{"formula": "F-43m GaAs containing 3.4×10²⁰ cm⁻³ of Zr_Ga defects (1.56% of Ga sites)", "case": "periodic array of neutral dopants, at the undoped r2SCAN lattice, no spin-orbit coupling", "xc": "LAK on r2SCAN geometries", "remark": "not checked against measurements", "Zr-projected weight of the conduction-band edge [%]": 0.0, "CBM spin splitting (minority − majority) [eV]": 0.002}